First-principles data

With MACE-MPA-0 (machine-learned potential), we obtain for ordered Al₀.₅Ga₀.₅Sb (Pmn2₁, #31) an average volume per atom of 29.8 Å³ per atom.